Calculations on a Ga atom (bonded to 5 O; to 4 O without the defect; 2.63 Å from the defect) at interstitial H (charge -1; as a hydroxyl; nearest metals Ga at 2.6 Å, Ga at 2.6 Å, Zn at 3.1 Å, Zn at 3.1 Å and Zn at 3.2 Å) in non-crystalline InGaZnO4 formed by cooling at 3 kelvin per picosecond with HSE06 on r2SCAN geometries (remark: such values missed their lab check; a learned potential made the glass; metals trap two of the electrons, and in HSE06 such forms are almost never as stable as charge +1; includes a lasting rearrangement of the glass) yield a ⁷¹Ga quadrupole coupling C_Q (eQV_zz/h) of 23.5 MHz.